Calculated properties

DFT (r2SCAN) predicts that Ag4TiSe4 (space group I-42m, tetragonal) has a formation energy of -0.50 eV/atom.

WC gives CsRbZnTe (space group F-43m, cubic) a formation energy of -0.50 eV/atom.

AM05 predicts that LaNbSe4 (space group C2/c, monoclinic) (remark: doubtful: it includes the strain energy of another functional's geometry) has a formation energy of -1.14 eV/atom.

DFT (r2SCAN) predicts that Li2CuAsS4 (space group I-42m) has a formation energy of -0.73 eV/atom.